Q: What does transition-state theory on r2SCAN+rVV10 give for the reaction O-H* + SiH2I2 → O-SiH2I* + HI on amorphous SiO2 with 4.1 OH per nm² (1.45 nm² cell, gas at 10 Pa) (remark: this method missed its lab check on sticking probabilities; one patch of a glass that a learned potential made; the slab has a lower form)?
A: The Arrhenius activation energy for reaction from the adsorbed state (250 °C) is 0.82 eV, the log10 of the pre-exponential factor for the reaction from the adsorbed state in s⁻¹ at 250 °C is 11.6, the log10 of the first-order rate constant for reaction of the adsorbed species, in s⁻¹, at 250 °C is 3.7, the common logarithm of the rate coefficient for the reverse process (per second) at 250 °C is 3.3 and the log10 of the reactive sticking coefficient at 250 °C is -7.4.

Task: estimate the transition-state theory on HSE06-D3(BJ)//r2SCAN+rVV10 result for the reaction N-H* + Hf(NO3)4 → N-Hf(NO3)3* + HNO3 at a full inhibitor layer of acetylacetone (enol) (bound by Hacac + NH2* → C5H7O2* + NH3; 3.4 per nm²), less one molecule per cell, on amorphous Si3N4 with 4.3 NH2 and 4.3 NH per nm² (1.16 nm² cell, gas at 10 Pa) (remark: not checked against measurements; from a constrained structure, not a true saddle; its edge-sharing tetrahedra may be unusually reactive; one patch of a glass that a learned potential made; the slab has a lower form; the true top may be higher; with estimated vibrations).
Answer: Arrhenius activation energy for reaction from the adsorbed state (250 °C) 3.00 eV, log10 of the first-order rate constant for reaction of the adsorbed species, in s⁻¹, at 250 °C -15.8 and log10 of the reactive sticking coefficient at 250 °C -23.1